At the rev-vdW-DF2//r2SCAN+rVV10 level, the reaction O-H* + O-SiH2(NHtBu)* → (O)2SiH2* + tBuNH2 (later ligand exchange; following O-H* + SiH2(NHtBu)2 → O-SiH2(NHtBu)* + tBuNH2; the grafted Si is bonded to one O of the surface) on amorphous SiO₂ surface bearing 4.1 OH groups per nm² (1.45 nm² supercell) (remark: r2SCAN+rVV10 missed its lab check on barriers; may be largely strain; one patch of a glass that a learned potential made; the path ends above the lowest product, and the step's own rise may be far lower) shows an overall reaction barrier, maximum energy rise from any state to a subsequent state, including product desorption of 0.69 eV.